Calculated properties

UIr6Ge6 (P6/mmm)
functional: HSE12
remark: not the ground state
magnetic moment: 0.16 μ_B/atom

GdOH (R-3m), in the AcOH lattice
functional: HSE06
magnetic moment: 2.33 μ_B/atom